Computed values

## ZrS2Br2 [P-1], (001) surface
HSE06, with the vacuum from r2SCAN+rVV10 results
ionization energy of the lowest-energy surface (HSE06): 6.52 eV
HSE06 electron affinity: 4.31 eV

## MgAl2Se4 [R-3m], (0001) surface plane
HSE06, with the vacuum from r2SCAN+rVV10 results
ionization energy of the lowest-energy surface (HSE06): 5.48 eV
HSE06 electron affinity: 3.23 eV

## Ba2WS4Cl2 [C2], (201) surface plane
HSE06, with the vacuum from r2SCAN+rVV10 results
ionization energy of the lowest-energy surface (HSE06): 6.38 eV
HSE06 electron affinity: 3.94 eV

## ZrNF (zirconium nitride fluoride) [P4/nmm], (001) surface plane
HSE06, with the vacuum from r2SCAN+rVV10 results
ionization energy of the lowest-energy surface (HSE06): 8.68 eV
HSE06 electron affinity: 5.93 eV

## beta-digallium triselenide [Cc], (010) surface plane
HSE06, with the vacuum from r2SCAN+rVV10 results
ionization energy of the lowest-energy surface (HSE06): 5.80 eV
HSE06 electron affinity: 3.61 eV

## InGaS3 [P-3m1], (0001) surface plane
HSE06, with the vacuum from r2SCAN+rVV10 results
ionization energy of the lowest-energy surface (HSE06): 5.68 eV
HSE06 electron affinity: 3.99 eV

## K2AgP [Cmcm], (100) surface plane
HSE06, with the vacuum from r2SCAN+rVV10 results
ionization energy of the lowest-energy surface (HSE06): 2.23 eV
HSE06 electron affinity: 0.40 eV

## Ga2UO6 [P-31m], (10-11) surface plane
HSE06, with the vacuum from r2SCAN+rVV10 results
ionization energy of the lowest-energy surface (HSE06): 9.13 eV
HSE06 electron affinity: 5.96 eV

## KAsO2 (potassium metaarsenite) [Pbcm], (100) surface plane
HSE06, with the vacuum from r2SCAN+rVV10 results
ionization energy of the lowest-energy surface (HSE06): 6.38 eV
HSE06 electron affinity: 1.36 eV

## MgIn2Se4 (magnesium indium selenide) [I-4], (100) surface plane
HSE06, with the vacuum from r2SCAN+rVV10 results
ionization energy of the lowest-energy surface (HSE06): 7.16 eV
HSE06 electron affinity: 4.82 eV

## CdGa2S4 (cadmium gallium sulfide) [I-42m], (103) surface plane
HSE06, with the vacuum from r2SCAN+rVV10 results
ionization energy of the lowest-energy surface (HSE06): 7.25 eV
HSE06 electron affinity: 4.38 eV

## ScOI (scandium oxyiodide) [C2/m], (100) surface plane
HSE06, with the vacuum from r2SCAN+rVV10 results
ionization energy of the lowest-energy surface (HSE06): 6.25 eV
HSE06 electron affinity: 3.18 eV